Formula & Symmetry & System & Functional & Remark & Result \\
\hline
monoclinic hafnium dioxide & #14 & hafnium self-interstitial, charge +3, spin 1/2, about C1 symmetry, nucleus: O with 4 Hf at 2.04 to 2.22 Å, 2.04 Å from the atom with the most spin & PBEsol on HSE06 geometries & the sign means little, as η is near 1 & ¹⁷O quadrupolar coupling constant C_Q -1.50 MHz \\
α-quartz silicon dioxide & - & silicon vacancy paired with fluorine replacing oxygen, charge 0, spin 1/2, about C1 symmetry, nucleus: O with 2 Si at 1.61 to 1.62 Å, 2.52 Å from the atom with the most spin & r2SCAN on HSE06 geometries & - & ¹⁷O quadrupolar coupling constant C_Q -4.75 MHz; local spin population from Voronoi analysis 0.065 electrons \\